Calculated properties

Q: What does PET-OMat-S (machine-learned potential) give for triclinic V₂MoS₆ (No. 2) (remark: doubtful: it includes the strain energy of another functional's geometry)?
A: The formation enthalpy is -0.77 eV/atom.

Q: What does PET-OMat-S (machine-learned potential) give for TiNbAu8Ag2 (P4/mmm)?
A: The formation enthalpy is -0.16 eV/atom.

Task: estimate the DFT (PBEsol) result for Mg3Cd2ZnSe6 (P3m1).
Answer: formation enthalpy -0.89 eV/atom

Task: estimate the DFT (PBEsol) result for hexagonal Pt₂Zn (No. 194).
Answer: formation enthalpy -0.30 eV/atom

Q: What does DFT-LDA give for monoclinic Ag₄SiCO₆ (No. 6)?
A: The formation enthalpy is -1.23 eV/atom.

Task: estimate the hybrid DFT (HSE06) result for Au2GeSe3 (Imm2) (remark: doubtful: it includes the strain energy of another functional's geometry).
Answer: formation enthalpy -0.07 eV/atom

Q: What does hybrid DFT (HSE06) give for trigonal RuAl₅ (No. 164) (remark: doubtful: it includes the strain energy of another functional's geometry)?
A: The formation enthalpy is -0.21 eV/atom.

Q: What does hybrid DFT (HSE06) give for hexagonal RbKNaP (No. 186)?
A: The formation enthalpy is -0.27 eV/atom.

Q: What does DFT (PBEsol) give for tetragonal RbNa₂ReO₄ (No. 82)?
A: The formation enthalpy is -1.61 eV/atom.

Task: estimate the SCAN+rVV10 result for cubic CsBaP (No. 216).
Answer: formation enthalpy -0.71 eV/atom

Q: What does DFT-LDA give for trigonal TaSn₂PtTe₈ (No. 156) (remark: doubtful: it includes the strain energy of another functional's geometry)?
A: The formation enthalpy is -0.13 eV/atom.

Task: estimate the hybrid DFT (HSE06) result for tetragonal Ga₄SnSb₂Se (No. 121).
Answer: formation enthalpy -0.26 eV/atom